LAK on r2SCAN geometries run on underdense amorphous InGaZnO4 of density 4.75 g/cm³, Zn atom (neighbours O at 1.83 and 2.09 Å; H at 1.63 Å; nearest metal In at 2.76 Å; 1.63 Å from the defect) at an O vacancy holding one H (charge 0; as H on metal; the missing O was bonded to 2 In and 1 Zn; nearest metals Zn at 1.7 Å, In at 2.3 Å, In at 2.4 Å, Ga at 3.2 Å and Ga at 3.7 Å) (remark: not checked against measurements; a learned potential made the glass; the isotropic part lacks core polarization; this form is never the stable one in HSE06) finished: isotropic part of the ⁶⁷Zn hyperfine interaction = -7.2 MHz, principal ⁶⁷Zn hyperfine coupling constant of smallest magnitude = 4.2 MHz, principal ⁶⁷Zn hyperfine coupling constant of intermediate magnitude = -11.9 MHz, ⁶⁷Zn hyperfine principal value (largest in magnitude) = -13.9 MHz